Relaxed structures from a DFT study of these cases:
- MoO2Cl2 adsorbed on a full inhibitor layer of butylsilane (bound by SiH3(nBu) + H* → SiC4H11* + H2; 2.7 per nm²) on amorphous Al2O3 with 7.2 OH per nm²
- the reaction O-H* + MoO2Cl2 → O-MoO2Cl* + HCl at a full inhibitor layer of butylsilane (bound by SiH3(nBu) + H* → SiC4H11* + H2; 2.7 per nm²) on amorphous Al2O3 with 7.2 OH per nm²
- the reaction O-[C4H11Si]* + MoO2Cl2 → O-MoOCl2(O[C4H11Si])* at a full inhibitor layer of butylsilane (bound by SiH3(nBu) + H* → SiC4H11* + H2; 2.7 per nm²) on amorphous Al2O3 with 7.2 OH per nm²
- MoO2Cl2 adsorbed on a full inhibitor layer of butylsilane (bound by SiH3(nBu) + H* → SiC4H11* + H2; 2.7 per nm²), less one molecule per cell, on amorphous Al2O3 with 7.2 OH per nm²
- the reaction O-H* + MoO2Cl2 → O-MoO2Cl* + HCl at a full inhibitor layer of butylsilane (bound by SiH3(nBu) + H* → SiC4H11* + H2; 2.7 per nm²), less one molecule per cell, on amorphous Al2O3 with 7.2 OH per nm²
- the reaction O-[C4H11Si]* + MoO2Cl2 → O-MoOCl2(O[C4H11Si])* at a full inhibitor layer of butylsilane (bound by SiH3(nBu) + H* → SiC4H11* + H2; 2.7 per nm²), less one molecule per cell, on amorphous Al2O3 with 7.2 OH per nm²

They can include metastable forms and reference structures, such as a clean host or a free molecule. Learned potentials proposed many of the starting structures, and made any amorphous part.

A slab (Al36C8Cl2H34MoO63Si2), relaxed in r2SCAN+rVV10 with the first 52 atoms held:
146
Lattice="10.3634 0 0 -0.0736 10.699 0 0 0 30" pbc="T T F"
H 0.559 4.656 6
H 9.607 0.713 6.199
H 5.632 10.403 6.731
O 0.467 5.129 6.829
O 9.748 10.666 6.761
H 9.216 6.821 7.071
O 5.081 10.394 7.52
H 5.85 3.325 7.611
H 1.074 0.032 7.696
O 8.667 6.339 7.703
O 9.895 2.857 7.856
O 7.309 9.059 7.923
O 7.394 1.112 8.008
O 5.21 2.731 8.013
O 2.407 3.369 8.13
Al 9.449 4.684 8.081
Al 1.776 5.05 8.104
O 2.843 6.349 8.106
Al 8.641 10.293 8.097
O 1.708 0.529 8.281
Al 1.059 2.227 8.485
Al 5.694 1.061 8.626
O 7.882 4.029 8.639
O 9.609 8.793 8.656
Al 8.473 2.212 8.85
Al 5.698 9.097 8.78
Al 8.071 7.672 8.858
O 3.776 9.044 9.201
Al 3.864 3.176 9.336
O 0.419 4.942 9.326
O 9.387 0.712 9.424
Al 3.141 7.388 9.432
O 4.031 1.361 9.509
O 6.329 7.542 9.528
Al 2.936 10.63 9.5
O 5.972 10.427 9.972
Al 6.879 4.149 10.114
O 0.801 2.328 10.245
O 5.134 4.168 10.174
Al 10.305 8.272 10.16
O 1.593 7.613 10.329
O 9.011 7.104 10.36
O 7.605 2.534 10.503
O 2.728 4.054 10.619
Al 0.226 0.58 10.739
O 4.096 6.629 10.674
Al 0.954 4.024 10.781
O 1.936 10.629 10.955
O 7.274 5.504 11.122
Al 5.875 6.843 11.183
O 9.971 9.604 11.252
Al 4.009 4.947 11.604
Al 8.888 5.925 11.694
Al 5.924 10.138 11.673
O 10.057 4.546 11.955
Al 8.076 1.8 12.062
Al 1.986 7.271 12.088
O 9.815 1.356 12.22
O 6.353 8.42 12.179
O 7.121 0.435 12.469
O 2.468 5.648 12.565
O 5.227 5.956 12.609
O 4.416 10.5 12.624
O 0.272 7.442 12.684
Al 2.537 10.39 12.673
O 4.517 3.549 12.762
Al 10.069 9.14 12.897
O 2.729 8.537 13.093
O 7.645 3.08 13.177
O 2.332 1.399 13.343
O 8.614 5.928 13.503
O 0.873 10.217 13.542
Al 0.414 1.205 13.747
Al 3.501 2.579 13.833
Al 6.02 3.28 13.763
Al 9.675 4.351 13.812
Al 7.047 8.497 13.843
O 8.802 8.633 13.975
Al 5.161 0.119 14.265
Al 2.258 5.33 14.302
Al 5.132 6.114 14.306
O 0.317 2.918 14.356
O 5.055 1.862 14.479
O 0.547 5.516 14.532
Al 9.953 7.038 14.455
H 1.239 3.246 14.687
O 6.576 9.976 14.743
O 2.657 3.737 14.814
O 3.484 6.558 14.848
O 6.478 7.132 14.79
O 9.394 0.931 14.944
O 6.049 4.686 14.88
Al 2.821 8.278 14.947
Al 7.632 5.625 15.082
O 0.975 8.071 15.222
O 3.927 9.75 15.217
O 8.633 4.132 15.326
Al 8.025 10.62 15.596
Al 9.021 2.494 15.874
O 8.849 6.738 15.928
H 0.715 8.41 16.088
O 7.509 1.504 16.291
H 8.569 7.602 16.304
Cl 1.824 0.596 16.624
H 6.671 1.647 16.749
O 8.527 9.392 16.728
H 4.351 5.164 16.764
O 2.998 8.223 16.859
O 4.963 0.748 17.063
H 1.74 6.051 17.131
Mo 4.295 9.851 17.234
H 1.981 1.759 17.279
O 9.867 2.596 17.361
H 5.658 3.403 17.537
H 5.285 6.45 17.515
O 5.673 8.93 17.525
H 8.008 9.337 17.535
C 4.434 5.775 17.668
Si 2.87 6.797 17.742
H 1.935 3.013 17.936
H 6.791 4.503 18.304
Si 0.5 3.184 18.46
C 5.894 3.896 18.488
H 0.338 4.648 18.653
C 4.727 4.822 18.829
H 3.846 4.204 19.043
H 2.51 7.151 19.136
H 7.031 2.22 19.278
Cl 3.385 9.999 19.339
C 6.183 2.851 19.556
H 5.319 2.199 19.708
H 4.942 5.38 19.747
H 0.379 1.166 19.782
C 0.481 2.222 20.056
H 2.62 2.119 20.355
H 6.42 3.321 20.514
H 2.006 4.534 20.533
H 9.942 2.48 20.624
C 1.731 2.427 20.921
C 1.921 3.864 21.396
H 1.692 1.765 21.793
H 4.051 3.715 21.75
H 1.023 4.188 21.935
C 3.148 4.024 22.282
H 3.284 5.059 22.599
H 3.066 3.406 23.179

A slab (Al36C8ClH33MoO63Si2), relaxed in r2SCAN+rVV10 with the first 52 atoms held:
144
Lattice="10.3634 0 0 -0.0736 10.699 0 0 0 30" pbc="T T F"
H 0.559 4.656 6
H 9.607 0.713 6.199
H 5.632 10.403 6.731
O 0.467 5.129 6.829
O 9.748 10.666 6.761
H 9.216 6.821 7.071
O 5.081 10.394 7.52
H 5.85 3.325 7.611
H 1.074 0.032 7.696
O 8.667 6.339 7.703
O 9.895 2.857 7.856
O 7.309 9.059 7.923
O 7.394 1.112 8.008
O 5.21 2.731 8.013
O 2.407 3.369 8.13
Al 9.449 4.684 8.081
Al 1.776 5.05 8.104
O 2.843 6.349 8.106
Al 8.641 10.293 8.097
O 1.708 0.529 8.281
Al 1.059 2.227 8.485
Al 5.694 1.061 8.626
O 7.882 4.029 8.639
O 9.609 8.793 8.656
Al 8.473 2.212 8.85
Al 5.698 9.097 8.78
Al 8.071 7.672 8.858
O 3.776 9.044 9.201
Al 3.864 3.176 9.336
O 0.419 4.942 9.326
O 9.387 0.712 9.424
Al 3.141 7.388 9.432
O 4.031 1.361 9.509
O 6.329 7.542 9.528
Al 2.936 10.63 9.5
O 5.972 10.427 9.972
Al 6.879 4.149 10.114
O 0.801 2.328 10.245
O 5.134 4.168 10.174
Al 10.305 8.272 10.16
O 1.593 7.613 10.329
O 9.011 7.104 10.36
O 7.605 2.534 10.503
O 2.728 4.054 10.619
Al 0.226 0.58 10.739
O 4.096 6.629 10.674
Al 0.954 4.024 10.781
O 1.936 10.629 10.955
O 7.274 5.504 11.122
Al 5.875 6.843 11.183
O 9.971 9.604 11.252
Al 4.009 4.947 11.604
Al 8.887 5.927 11.699
Al 5.927 10.138 11.676
O 10.054 4.546 11.953
Al 8.078 1.8 12.06
Al 1.978 7.269 12.087
O 9.815 1.354 12.21
O 6.355 8.42 12.182
O 7.119 0.438 12.48
O 2.46 5.647 12.556
O 5.224 5.96 12.612
O 4.421 10.492 12.628
O 4.526 3.55 12.747
O 0.261 7.438 12.684
Al 2.541 10.382 12.676
Al 10.059 9.136 12.899
O 2.729 8.531 13.092
O 7.664 3.091 13.169
O 2.342 1.382 13.373
O 8.606 5.92 13.511
O 0.875 10.209 13.533
Al 0.414 1.197 13.727
Al 6.033 3.286 13.747
Al 3.512 2.583 13.822
Al 9.661 4.338 13.81
Al 7.037 8.489 13.852
O 8.791 8.635 13.984
Al 5.162 0.131 14.271
O 0.316 2.908 14.337
Al 2.249 5.328 14.293
Al 5.125 6.106 14.312
O 5.074 1.874 14.456
O 0.538 5.506 14.531
Al 9.943 7.028 14.462
H 1.237 3.238 14.676
O 2.654 3.736 14.787
O 3.472 6.554 14.842
O 6.469 7.127 14.802
O 6.562 9.964 14.769
O 9.417 0.902 14.925
O 6.052 4.679 14.873
Al 2.806 8.276 14.941
Al 7.632 5.604 15.099
O 0.965 8.058 15.221
O 3.856 9.823 15.217
O 8.642 4.11 15.341
Al 8.043 10.605 15.595
Al 9.096 2.471 15.872
O 8.841 6.724 15.934
H 0.711 8.383 16.094
O 7.577 1.485 16.326
H 8.556 7.578 16.331
O 8.541 9.361 16.712
H 6.73 1.65 16.759
H 4.247 5.126 16.793
O 3.011 8.246 16.819
O 4.964 0.791 16.969
H 5.279 6.487 17.238
Mo 4.152 9.969 17.231
O 10.081 2.482 17.267
H 5.939 3.602 17.498
H 1.713 6.196 17.492
C 4.477 5.828 17.6
H 8.418 9.513 17.651
Si 2.97 6.905 17.837
H 1.944 3.564 17.916
O 5.374 9.06 17.942
H 7.02 4.854 18.09
Si 0.516 3.392 18.337
C 6.206 4.179 18.391
H 10.271 4.754 18.411
C 4.99 5.015 18.789
Cl 2.593 10.564 18.773
H 4.2 4.343 19.146
H 7.579 2.686 19.171
H 2.889 7.425 19.224
C 6.697 3.248 19.49
H 5.246 5.671 19.628
H 5.921 2.53 19.766
H 0.488 1.513 19.889
C 0.517 2.598 20.036
H 1.953 5 20.17
H 2.643 2.635 20.415
H 6.968 3.808 20.388
H 9.95 2.858 20.555
C 1.722 2.985 20.898
C 1.833 4.488 21.134
H 0.889 4.859 21.549
H 3.936 4.491 21.658
H 1.677 2.475 21.868
C 2.986 4.857 22.055
H 3.072 5.938 22.182
H 2.851 4.413 23.044
